Simulation summary

When AuCu<sub>3</sub>Sn<sub>4</sub> (P2/m) is calculated with SevenNet-0 (machine-learned potential), the ΔH<sub>f</sub> is -0.1 eV/atom.
When ordered Na<sub>0.5</sub>Li<sub>0.5</sub>TaO<sub>3</sub> (R3) is calculated with DFT (PBEsol) (remark: doubtful), the ΔH<sub>f</sub> is -2.7 eV/atom.